DFT results

1. ZnSeO3 [Pnma], N on O's site, site 8d at 0.19 0.08 0.37, in the growth that favours it most: r²SCAN with HSE06 band edges defect formation energy of the +3 charge state for E_F at the valence band edge 1.27 eV, defect formation energy of the +2 charge state for E_F at the valence band edge 2.14 eV, defect formation energy of the 0 charge state for E_F at the valence band edge 3.91 eV, defect formation energy of the -1 charge state for E_F at the valence band edge 5.63 eV